Computed values

r²SCANh gives wurtzite ZnSe a theoretical widest gap near the Fermi level of 2.705 eV and a theoretical gap between filled and empty levels of 2.705 eV. As measured, it has a band gap of 2.8 eV (wurtzite).

PBEsol predicts that the (10-10) facet of LuS (P6_3/mmc) (18.8 Å thick) has a surface energy of 1.05 J/m².

PBE+rVV10L predicts that the (110) facet of CsCl-type CsI (Pm-3m) (16.5 Å thick) (remark: doubtful: it includes the strain energy of another functional's geometry) has a surface energy of 0.18 J/m².

PBE gives the (11-20) facet of Al2PAs (P3m1) (7.9 Å thick) an electron affinity of 3.84 eV.

RPBE predicts that Li2PNO6 (R32) (remark: doubtful: it includes the strain energy of another functional's geometry) has a formation energy of -1.38 eV per atom.

PBEsol gives the (100) facet of rutile-type CrO2 (11.0 Å thick) (remark: doubtful: differences from other cells or methods may come from unequal k-meshes, smearings or other settings) a largest spin moment on one atom of 1.724 μB.

MACE-MPA-0 (machine-learned potential) gives Co2MnWP2 (Pmn21) a volume of 11.6 Å³ per atom.

PBE predicts that the (11-20) facet of ScTlCaN2 (R3m) (5.1 Å thick) (remark: doubtful: it includes the strain energy of another functional's geometry) has a surface energy of 1.23 J/m².

PW91 predicts that a (001) film of Ru2Al3 (about 7 Å thick, with Cu for the outermost Al) has a density of states within about 0.2 eV of the Fermi level of 1.071 states/eV per atom.

PBE predicts that the (10-10) facet of PtMg2Si (P6_3/mmc) (3.7 Å thick) (remark: doubtful: it includes the strain energy of another functional's geometry) has a surface energy of 1.20 J/m².

PBE+D3(BJ) predicts that a neutral interstitial O atom (O_i) in Mo3TaS8 (Pmm2) (24-atom simulation cell, with respect to the elemental phases) has a formation energy of 0.05 eV.

PBE gives a sheet of BAs (P6_3/mmc) (1 layer thick) an electron affinity of 4.00 eV.

PBE0@PBE predicts that the (100) facet of Zn5S4Se (Imm2) (3.8 Å thick) has an electron affinity of 2.62 eV.

r²SCAN gives FePtSb (P-62m) (remark: doubtful: it includes the strain energy of another functional's geometry) a formation energy of 0.11 eV per atom.

PBE predicts that a (001) film of CrB (thickness ≈ 7 Å, W substituted for the outermost Cr) (remark: doubtful) has a density of states within about 0.2 eV of the Fermi level of 0.790 states/eV per atom.

PBE gives the (0001) facet of K3P (P6_3/mmc) (20.3 Å thick) a theoretical band gap of 0.24 eV.